Calculated properties

At the PBEsol level, ZnSnO2 (I4mm) (remark: doubtful) shows a mean electronic relative permittivity of 5.325 and a long-wavelength refractive index (mean over directions) of 2.308. As measured, MgO (Fm-3m) has an electronic permittivity of 3.01 and a refractive index of 1.73 (periclase, single crystal, visible). According to r2SCAN+D3(BJ), B1 MgO has a mean electronic relative permittivity of 2.985, a long-wavelength refractive index (mean over directions) of 1.728 and a birefringence (extraordinary less ordinary index) of 0.000.